Computed values

With r²SCAN on HSE06 geometries, we obtain for a vacancy of O in HfO2 in Pca21 (charge -1, spin 1/2, on the O site with 4 Hf at a mean 2.18 Å, about C1 symmetry) (remark: the electron may be partly the host's own) a total net spin on hafnium atoms of 0.70 electrons and a total net spin on oxygen atoms of 0.30 electrons.